r²SCAN gives an AuGa(110) slab in Pnma, orthorhombic (7.8 Å thick film) a work function φ of 4.4 eV. r²SCAN+D3(BJ)-ATM+SOC predicts that a Th<sub>2</sub>Pd<sub>2</sub>In(100) slab in P4/mbm, tetragonal (11.7 Å thick film) has a work function φ of 3.2 eV. r²SCAN predicts that a Ti<sub>2</sub>TaC<sub>2</sub>N(10-10) slab in P-3m1, trigonal (8.0 Å thick film) has a work function φ of 4.1 eV. GGA-PBEsol gives the (010) surface of Ca2GaSi in Amm2 (13.2 Å film) a work function φ of 3.3 eV. GGA-PBEsol gives a slab cut parallel to the (010) plane of Co<sub>2</sub>Ge<sub>3</sub> (with a thickness of about 10 Å) a work function φ of 4.5 eV. TM gives a slab cut parallel to the (001) plane of Co<sub>2</sub>Ag<sub>2</sub>Cu (film thickness ~11 Å, plane indexed on the ordered lattice, In replacing the outermost Ag atoms) a work function φ of 4.2 eV. HSE gives a MnGaGe(100) slab in I4/mmm, tetragonal (7.8 Å thick film) a work function φ of 4.3 eV. HISS predicts that a Pd<sub>2</sub>CuIn(11-20) slab in P3m1, trigonal (7.3 Å thick film) has a work function φ of 4.4 eV.